{"formula": "Pd5Ag2Sb", "sg": "I4/mmm", "xc": "r2SCAN", "enthalpy of formation [eV atom⁻¹]": -0.25}
{"formula": "Th2Co6B", "sg": "Fm-3m", "xc": "r2SCAN", "enthalpy of formation [eV atom⁻¹]": -0.08}
{"formula": "Ti5Mo3", "sg": "C2/m", "xc": "r²SCAN+rVV10", "enthalpy of formation [eV atom⁻¹]": -0.05}
{"formula": "NbPd6In", "sg": "P4/mmm", "xc": "r2SCAN", "enthalpy of formation [eV atom⁻¹]": -0.50}
{"formula": "BaCdIn", "sg": "C2/m", "xc": "r2SCAN", "enthalpy of formation [eV atom⁻¹]": -0.52}
{"formula": "CoIn", "sg": "P6/mmm", "xc": "PBEsol", "enthalpy of formation [eV atom⁻¹]": 0.05}
{"formula": "plattnerite (PbO2)", "xc": "r2SCAN", "enthalpy of formation [eV atom⁻¹]": -0.95, "experiment": "formation enthalpy -277.4 kJ/mol, or -0.9584 eV/atom (plattnerite, 298.15 K)"}
{"formula": "NaPbF3", "sg": "Pna2_1", "xc": "r2SCAN", "enthalpy of formation [eV atom⁻¹]": -2.70}
{"formula": "NiCuSb2", "sg": "P-3m1", "xc": "r2SCAN", "enthalpy of formation [eV atom⁻¹]": -0.13}
{"formula": "Ti2NbPd", "sg": "P4/mmm", "xc": "r²SCAN+rVV10", "enthalpy of formation [eV atom⁻¹]": -0.32}
{"formula": "Mn8Ge", "sg": "I4/mmm", "xc": "PBEsol", "enthalpy of formation [eV atom⁻¹]": 0.00}
{"formula": "Zn3V2O8", "sg": "C2/m", "xc": "r²SCAN+U", "enthalpy of formation [eV atom⁻¹]": -2.08}
{"formula": "Y3SbSe2", "sg": "P-3m1", "xc": "r2SCAN", "enthalpy of formation [eV atom⁻¹]": -1.80}
{"formula": "YCuS2", "sg": "P63/mmc", "xc": "r2SCAN", "enthalpy of formation [eV atom⁻¹]": -1.52}
{"formula": "Th2SiS", "sg": "I4_1/amd", "xc": "r2SCAN", "enthalpy of formation [eV atom⁻¹]": -1.45}
{"formula": "Ag2HgSnTe2S2", "sg": "C2", "xc": "r2SCAN", "enthalpy of formation [eV atom⁻¹]": -0.23}